Formula	Symmetry	Theory	Largest longitudinal e [C/m²]	Largest longitudinal d [pC/N]	Largest shear d [pC/N]	Size of hydrostatic d [pC/N]	Largest longitudinal g [mV m/N]	Largest thickness coupling k2 [%]
Al2GeSe	I-42d	r2SCAN	0.26	2.8	5.4	0.0	26.1	0.5